Computed values

ordered Sr0.5Ca0.5NiH3 (Fm-3m, no. 225), (221)-oriented surface, nonmagnetic calculation; r2SCAN; surface energy γ: 0.90 J/m^2
FeHfTe (F-43m, no. 216), (331)-oriented surface, nonmagnetic calculation; r2SCAN (remark: may be polar); surface energy γ: 1.67 J/m^2
GaF3 (R-3c, no. 167), (10-10)-oriented surface; r2SCAN; surface energy γ: 0.88 J/m^2
AlTi3V2N3 (P4/mmm, no. 123), (110)-oriented surface; r2SCAN; surface energy γ: 1.70 J/m^2